DFT results

Compound; Symmetry; System; Method; Remark; Result
RbSb₂; C2/m, #12; -; r2SCAN+rVV10; -; "energy released on O₂ uptake 5.54 eV per molecule; first-step gravimetric O₂ capacity 6.1 %"
KAs₂Te; Pnma, #62; -; r2SCAN+rVV10; the crystal is unstable; energy released on O₂ uptake 5.06 eV per molecule
RbAuTe; Pmma; -; r2SCAN+rVV10; -; "energy released on O₂ uptake 3.76 eV per molecule; first-step gravimetric O₂ capacity 3.9 %"
CeZr4N5; R-3m; species: O2; DFT-r2SCAN; -; "energy released on O₂ uptake 9.60 eV per molecule; first-step gravimetric O₂ capacity 2.6 %"
K₂SbAs₃Te₂; P2₁/m, #11; -; r2SCAN+rVV10; the crystal is unstable; energy released on O₂ uptake 5.15 eV per molecule
CsPSe₄; C2/m, #12; -; r2SCAN+rVV10; the crystal is unstable; energy released on O₂ uptake 6.82 eV per molecule
CsCu₃Te₂; C2/m, #12; -; r2SCAN+rVV10; the crystal is unstable; energy released on O₂ uptake 4.26 eV per molecule
Rb₃SbSe₄; I-43m, #217; -; r2SCAN+rVV10; the crystal is unstable; energy released on O₂ uptake 3.83 eV per molecule